Calculated properties

At the PBEsol+DMFT at 600 K with a fixed double counting, paramagnetic level, CoFe3 (P4/mmm) shows a theoretical paramagnetic-phase band gap from dynamical mean-field theory of 0.0 eV, a largest DMFT instantaneous on-site magnetic moment (z component) of 2.52 μ_B and a maximum persistent local moment μ_loc (one Cartesian component, paramagnetic DMFT) of 2.13 μ_B.